Calculated properties

SOGGA11 run on rhombohedral Sc₂AsPO₆ [R3m, No. 160] finished: ⟨ε∞⟩ = 3.505, n_avg (long-wavelength limit, mean over directions) = 1.872, birefringence Δn (ne − no) = -0.145